Q: What does EAM (force field) give for AgAl3Cu (P3m1, trigonal)?
A: The average volume per atom is 17 A^3/atom.